First-principles data

compound; system; method; remark; log10[uptake rate on W(110) / uptake rate on Si3N4] at 150 °C; log10[uptake rate on W(110) / uptake rate on Si3N4] at 250 °C; log10[uptake rate on W(110) / uptake rate on Si3N4] at 350 °C
W(110) (bare) against a-Si3N4 terminated by NH2 at 4.3 per nm² and NH at 4.3 per nm²; "initial uptake of tetrakis(dimethylamido)hafnium after the inhibitor 3-hexyne (100 Pa; a full layer wherever it stays), precursor pressure of 10 Pa"; transition-state theory on r²SCAN+rVV10 (no better than guessing on published processes); "this method missed its lab check on sticking probabilities; first steps on ideal surfaces, not a film's selectivity; one patch of a glass that a learned potential made; the slab has a lower form; this approach missed its lab check on selectivity; uptake on W(110) is rough"; -21.3; -17.6; -14.9